DFT results

α-quartz SiO₂ (0001), film thickness 5.5 Å by DFT-PBE -> electron affinity (EA) 4.92 eV [measured: SiO2 (amorphous): electron affinity 0.9 eV (298 K)]
NaLiAg8Cl10 [P-1] by DFT-PBE -> average electron effective mass 0.30 m_0
ordered Ba₀.₅Sr₀.₅F₂ (112̄0) [#166], film thickness 8.6 Å by HSE06@PBE -> computed minimum direct energy gap 7.449 eV
cubic CdF₂ (1 1 1), film thickness 12.7 Å by PET-MAD-S 1.6 (machine-learned potential) -> surface energy σ 0.51 J m-2
Zr₂SnPtS₈ [#12] by PBE0@PBE -> computed energy gap 2.15 eV
Co, (0001) film, roughly 12 Å in thickness, outermost Co sites occupied by Ir by DFT-PBEsol -> E_vac − EF 5.48 eV
TiMo3Ge8 [Pm] by DFT-PBEsol -> ΔHf -0.27 eV/atom
Pt₂Pd₄GeSi₂ (1 1 0) [#38], film thickness 6.9 Å by DFT-PBEsol (remark: doubtful: it includes the strain energy of another functional's geometry) -> surface energy σ 1.76 J m-2
stannite Cu₂ZnGeTe₄, Ni-for-Cu substitution, 1 out of 8 by DFT-r2SCAN -> computed energy gap between occupied and unoccupied states 0.000 eV
CoCu₂ [#164] by MACE-MPA-0 (machine-learned potential) -> C44 54.86 GPa, Poisson's ratio (Hill) 0.307, polycrystalline longitudinal elastic wave velocity vl 5.167 km s⁻¹, polycrystalline transverse sound velocity 2.726 km s⁻¹, θD^el 401.4 K
HfSnS3Se [P3m1] by LAK -> computed max. energy gap near EF 1.031 eV, computed energy gap between occupied and unoccupied states 1.031 eV
CuAl2-type AgIn₂ (1 0 1), film thickness 4.5 Å by DFT-PBE -> E_vac − EF 4.02 eV
zinc blende InSb (1 1 0) [#216], film thickness 18.8 Å by PET-MAD-S 1.6 (machine-learned potential) -> surface energy σ 0.47 J m-2
TaMo₂WCN₃ [#156] by PET-OMat-S (machine-learned potential) -> bulk modulus B0 339 GPa
4H-SnS₂, sheet, 3 layers thick by HSE06@PBE -> electron affinity (EA) 5.10 eV [measured: SnS2 (P-3m1): electron affinity 4.16 eV (single crystal, 300 K, slight surface contamination, possible band bending, XPS and IPES)]
PtPBr [#156], sheet, 2 layers thick by optB88-vdW (remark: doubtful) -> E_vac − E_VBM 5.55 eV
ordered K₀.₅Na₀.₅I [#166], Te-for-I substitution, 1 out of 14 by DFT-PBE (remark: doubtful: it includes the strain energy of another functional's geometry) -> energy of substitution 2.55 eV
wurtzite MgTe (101̄0) [#186], film thickness 11.9 Å by PBEsol+D3 -> electron affinity (EA) 3.40 eV
HfSeTe, sheet, under +2.4% of biaxial strain in its plane by DFT-PBE -> E_vac − EF 4.89 eV
PtTe [#166], neutral vacancy on the Te sublattice, 28 atoms/cell by DFT-PBE -> mean density of states in a window of roughly ±0.4 eV centred on EF 0.487 states/eV per atom
HfSiO₄ (0 1 0) [#65], film thickness 6.6 Å by DFT-PBEsol -> computed energy gap 1.95 eV [measured: bulk HfSiO4 (amorphous): band gap 6.0 eV]
zinc blende AlP by PBEsol+D3 -> highest Γ-point phonon frequency of the simulation cell 441.4 cm-1
TiW2 [Fmmm] by PET-OMAD-S (machine-learned potential) -> average volume per atom 15.7 Å3/atom
ordered Sn₀.₂₅Si₀.₇₅ (112̄0) [#160], 12.2-Å-thick slab passivated with hydrogen by DFT-PBE -> E_vac − E_VBM 4.54 eV